Computed values

When BiMn₂O₅ [Pbam] (temperature: 300) is calculated with r²SCAN+U, the four-phonon contribution to the total scattering rate of heat-carrying phonons at 300 K (BTE, r2SCAN+U) is 6.5 % and the r2SCAN+U BTE phonon MFP at 50% thermal conductivity accumulation at 300 K is 49.7 nm. We ran r²SCAN+U on CuMgO₆Pt₂ [Cmmm] (temperature: 300) and found that its four-phonon contribution to the total scattering rate of heat-carrying phonons at 300 K (BTE, r2SCAN+U) is 9.6 % and its r2SCAN+U BTE phonon MFP at 50% thermal conductivity accumulation at 300 K is 98.3 nm. When Mg₄MnO₅ [I4/m] (temperature: 300) is calculated with r²SCAN+U, the four-phonon contribution to the total scattering rate of heat-carrying phonons at 300 K (BTE, r2SCAN+U) is 6.2 % and the r2SCAN+U BTE phonon MFP at 50% thermal conductivity accumulation at 300 K is 83.8 nm. We ran r²SCAN+U on iron(IV) fluoride (FeF₄) [Fdd2] (temperature: 300) and found that its four-phonon contribution to the total scattering rate of heat-carrying phonons at 300 K (BTE, r2SCAN+U) is 14.9 % and its r2SCAN+U BTE phonon MFP at 50% thermal conductivity accumulation at 300 K is 12.4 nm. When Mg2TiCl6 [Pnnm] (temperature: 300, grain: 20) is calculated with r²SCAN+U+rVV10, the four-phonon contribution to the total scattering rate of heat-carrying phonons at 300 K (BTE, r2SCAN+U) is 10.5 % and the r2SCAN+U BTE phonon MFP at 50% thermal conductivity accumulation at 300 K is 12.0 nm. We ran r²SCAN+U on MgNiO₂ [R3̄m] (temperature: 300) and found that its four-phonon contribution to the total scattering rate of heat-carrying phonons at 300 K (BTE, r2SCAN+U) is 6.0 % and its r2SCAN+U BTE phonon MFP at 50% thermal conductivity accumulation at 300 K is 44.3 nm. We ran r²SCAN+U on silver metatitanate (Ag₂TiO₃) [P6₃cm] and found that its four-phonon contribution to the total scattering rate of heat-carrying phonons at 300 K (BTE, r2SCAN+U) is 12.2 %. We ran r²SCAN+U+rVV10 on V2B2N2(BF4)F3 [P-6c2] (temperature: 300) and found that its four-phonon contribution to the total scattering rate of heat-carrying phonons at 300 K (BTE, r2SCAN+U) is 25.5 %. When Gd3Ti4SbO14 [P21] (temperature: 300) is calculated with r²SCAN+U, the four-phonon contribution to the total scattering rate of heat-carrying phonons at 300 K (BTE, r2SCAN+U) is 6.9 % and the r2SCAN+U BTE phonon MFP at 50% thermal conductivity accumulation at 300 K is 42.9 nm. When Ge₂MnO₆ [P4₂/mnm] (temperature: 300) is calculated with r²SCAN+U, the four-phonon contribution to the total scattering rate of heat-carrying phonons at 300 K (BTE, r2SCAN+U) is 2.7 %, the r2SCAN+U BTE phonon MFP at 50% thermal conductivity accumulation at 300 K is 91.1 nm and the r2SCAN+U isotope effect P = κ_pure/κ_nat − 1 on the lattice thermal conductivity at 300 K is 4.4 %. We ran r²SCAN+U on F₆MgMnNi [P4̄2₁m] (temperature: 300) and found that its four-phonon contribution to the total scattering rate of heat-carrying phonons at 300 K (BTE, r2SCAN+U) is 10.7 % and its r2SCAN+U BTE phonon MFP at 50% thermal conductivity accumulation at 300 K is 27.4 nm. We ran r²SCAN+U on Mn₉O₂₈Sm₇ [Pm] (temperature: 300) and found that its four-phonon contribution to the total scattering rate of heat-carrying phonons at 300 K (BTE, r2SCAN+U) is 10.4 % and its r2SCAN+U BTE phonon MFP at 50% thermal conductivity accumulation at 300 K is 15.1 nm. We ran r²SCAN+U on HfMoO₄ [C2/m] (temperature: 300) and found that its four-phonon contribution to the total scattering rate of heat-carrying phonons at 300 K (BTE, r2SCAN+U) is 4.5 % and its r2SCAN+U BTE phonon MFP at 50% thermal conductivity accumulation at 300 K is 47.0 nm. When Mg₄O₅V [R3̄m] (temperature: 300) is calculated with r²SCAN+U, the four-phonon contribution to the total scattering rate of heat-carrying phonons at 300 K (BTE, r2SCAN+U) is 8.1 %, the r2SCAN+U BTE phonon MFP at 50% thermal conductivity accumulation at 300 K is 22.6 nm and the r2SCAN+U isotope effect P = κ_pure/κ_nat − 1 on the lattice thermal conductivity at 300 K is 9.4 %. When CuO₂Pd [Pmmm] (temperature: 300) is calculated with r²SCAN+U, the four-phonon contribution to the total scattering rate of heat-carrying phonons at 300 K (BTE, r2SCAN+U) is 9.7 %, the r2SCAN+U BTE phonon MFP at 50% thermal conductivity accumulation at 300 K is 85.3 nm and the r2SCAN+U isotope effect P = κ_pure/κ_nat − 1 on the lattice thermal conductivity at 300 K is 7.0 %. We ran r²SCAN+U on Fe3Ge2O8 [Pnnm] (temperature: 300) and found that its four-phonon contribution to the total scattering rate of heat-carrying phonons at 300 K (BTE, r2SCAN+U) is 9.1 % and its r2SCAN+U BTE phonon MFP at 50% thermal conductivity accumulation at 300 K is 16.7 nm.